tetragonal Ga3AuLa [No. 107] was studied in r2SCAN, where its worst-axis resistivity scaling figure of merit ρ0 × λ equals 23.9 ×10⁻¹⁶ Ω m².
trigonal ZrHfO [No. 156] was studied in r2SCAN, where its worst-axis resistivity scaling figure of merit ρ0 × λ equals 24.5 ×10⁻¹⁶ Ω m².
tetragonal AlGa8In2 [No. 123] was studied in r2SCAN, where its worst-axis resistivity scaling figure of merit ρ0 × λ equals 11.7 ×10⁻¹⁶ Ω m².
hexagonal ZnAuSc [No. 187] was studied in r2SCAN, where its worst-axis resistivity scaling figure of merit ρ0 × λ equals 16.9 ×10⁻¹⁶ Ω m².
triclinic Au2Nb2Ta3 [No. 2] was studied in r2SCAN, where its worst-axis resistivity scaling figure of merit ρ0 × λ equals 15.9 ×10⁻¹⁶ Ω m².
tetragonal Pt9Zr2Mg [No. 123] was studied in r2SCAN, where its worst-axis resistivity scaling figure of merit ρ0 × λ equals 19.6 ×10⁻¹⁶ Ω m².
Co2TaTe6 [C2/m] was studied in r2SCAN+rVV10, where its worst-axis resistivity scaling figure of merit ρ0 × λ equals 174 ×10⁻¹⁶ Ω m².
Within r2SCAN, La2AlSi2 [Pbam] is found to have a worst-axis resistivity scaling figure of merit ρ0 × λ of 42.6 ×10⁻¹⁶ Ω m².
Within r2SCAN, tetragonal Ag4Lu [No. 87] is found to have a worst-axis resistivity scaling figure of merit ρ0 × λ of 16.7 ×10⁻¹⁶ Ω m².
rhombohedral ZnRhNiLa [No. 160] was studied in r2SCAN, where its worst-axis resistivity scaling figure of merit ρ0 × λ equals 22.3 ×10⁻¹⁶ Ω m².
Ba3Ga3Si2 [Cmcm] was studied in r2SCAN, where its worst-axis resistivity scaling figure of merit ρ0 × λ equals 124 ×10⁻¹⁶ Ω m².
HfCuGeAs [P4/nmm] was studied in r2SCAN, where its worst-axis resistivity scaling figure of merit ρ0 × λ equals 97.4 ×10⁻¹⁶ Ω m².